Simulation summary

[WC] ordered W0.6Mo0.4Si2 (space group Fmmm), (001)-oriented surface, 11.3 Å film: surface energy γ = 2.46 J m-2
[vdW-DF-cx] ordered InSe0.5S0.5 (space group P-3m1), nanosheet, 3 layers (remark: doubtful): E_vac − E_CBM = 5.05 eV